Task: estimate the GFN1-xTB (tight binding) result for ordered AlP0.8As0.2 (Imm2).
Answer: Hill-averaged shear modulus GH 36.49 GPa, Young's modulus (Voigt–Reuss–Hill average) 93.12 GPa, VRH Poisson's ratio 0.276, Vickers hardness (empirical model) 5.509 GPa, vL (polycrystal) 6.759 km s⁻¹ and isotropic aggregate VS 3.759 km s⁻¹

Task: estimate the GGA-PBEsol result for ordered Cd0.125Hg0.5Zn0.375Te (R3m).
Answer: Hill-averaged shear modulus GH 16.39 GPa, Young's modulus (Voigt–Reuss–Hill average) 43.74 GPa, stiffness matrix element C11 68.17 GPa, stiffness matrix element C12 32.12 GPa, stiffness matrix element C13 29.42 GPa and stiffness matrix element C33 78.44 GPa

Q: What does GGA-PBEsol give for Ag2CdSiSe2Te2 (Fmm2)?
A: The Hill-averaged shear modulus GH is 14.81 GPa, the Young's modulus (Voigt–Reuss–Hill average) is 40.58 GPa, the VRH Poisson's ratio is 0.370, the vL (polycrystal) is 3.528 km s⁻¹, the isotropic aggregate VS is 1.602 km s⁻¹ and the elastic-constant Debye temperature TD is 177.8 K.

Task: estimate the GGA-PBEsol result for K3GaP2O8 (C2/m).
Answer: Hill-averaged shear modulus GH 38.89 GPa, Young's modulus (Voigt–Reuss–Hill average) 99.36 GPa, VRH Poisson's ratio 0.277, vL (polycrystal) 6.079 km s⁻¹ and isotropic aggregate VS 3.374 km s⁻¹

Q: What does CHGNet 0.3.0 (machine-learned potential) give for NaRhF6 (R-3)?
A: The Hill-averaged shear modulus GH is 5.60 GPa, the Young's modulus (Voigt–Reuss–Hill average) is 15.32 GPa, the stiffness matrix element C11 is 24.94 GPa, the stiffness matrix element C12 is 12.90 GPa, the stiffness matrix element C13 is 17.53 GPa and the stiffness matrix element C33 is 32.95 GPa.

Task: estimate the PET-MAD-S 1.6 (machine-learned potential) result for MgSiAs2 (Pna21).
Answer: Hill-averaged shear modulus GH 30.95 GPa, Young's modulus (Voigt–Reuss–Hill average) 79.36 GPa, VRH Poisson's ratio 0.282, vL (polycrystal) 5.351 km s⁻¹, isotropic aggregate VS 2.948 km s⁻¹ and elastic-constant Debye temperature TD 341.1 K

Q: What does PET-OMat-S (machine-learned potential) give for ZnGePAs (R3m)?
A: The Hill-averaged shear modulus GH is 34.10 GPa, the Young's modulus (Voigt–Reuss–Hill average) is 85.88 GPa, the stiffness matrix element C11 is 121.2 GPa, the stiffness matrix element C12 is 45.99 GPa, the stiffness matrix element C13 is 23.30 GPa and the stiffness matrix element C33 is 110.9 GPa.

Q: What does HSE06 hybrid DFT give for K2BiF6 (P-3m1)?
A: The Hill-averaged shear modulus GH is 9.25 GPa, the Young's modulus (Voigt–Reuss–Hill average) is 24.43 GPa, the stiffness matrix element C11 is 41.26 GPa, the stiffness matrix element C12 is 17.98 GPa, the stiffness matrix element C13 is 15.23 GPa and the stiffness matrix element C33 is 29.04 GPa.

Task: estimate the MACE-MPA-0 (machine-learned potential) result for LaYGaSi (Amm2).
Answer: Hill-averaged shear modulus GH 38.78 GPa, Young's modulus (Voigt–Reuss–Hill average) 96.38 GPa, VRH Poisson's ratio 0.243, vL (polycrystal) 4.576 km s⁻¹, isotropic aggregate VS 2.668 km s⁻¹ and elastic-constant Debye temperature TD 302.1 K

Q: What does PET-OMAD-S+D3(BJ) (machine-learned potential) give for ordered In0.5Ga0.25Al0.25As0.25Sb0.75 (Cm)?
A: The Hill-averaged shear modulus GH is 22.69 GPa, the Young's modulus (Voigt–Reuss–Hill average) is 59.51 GPa, the highest Γ-point phonon frequency of the simulation cell is 328.8 cm⁻¹, the Ga3AlAsSb3–In3AlAsSb3 mixing energy (Cm endmembers as reference) is -4.585 meV atom⁻¹, the VRH Poisson's ratio is 0.311 and the Vickers hardness (empirical model) is 3.427 GPa.

Q: What does PET-OMAD-S (machine-learned potential) give for TiPdGe (Pnma)?
A: The Hill-averaged shear modulus GH is 71.52 GPa, the Young's modulus (Voigt–Reuss–Hill average) is 186.3 GPa, the VRH Poisson's ratio is 0.303, the vL (polycrystal) is 5.522 km s⁻¹, the isotropic aggregate VS is 2.938 km s⁻¹ and the elastic-constant Debye temperature TD is 394.9 K.

Task: estimate the PET-MAD-S 1.6 (machine-learned potential) result for Y2AuCu (Amm2).
Answer: Hill-averaged shear modulus GH 24.60 GPa, Young's modulus (Voigt–Reuss–Hill average) 66.41 GPa, VRH Poisson's ratio 0.349, vL (polycrystal) 3.653 km s⁻¹, isotropic aggregate VS 1.757 km s⁻¹ and elastic-constant Debye temperature TD 207.3 K